Calculated properties

Compound & Space group & Theory & Unit-cell edge length a [Å] & Cell parameter along the c axis [Å] \\
\hline
Bi4As2Se3 & P-3m1 & r²SCAN+D3(BJ) & 4.169 & 16.68 \\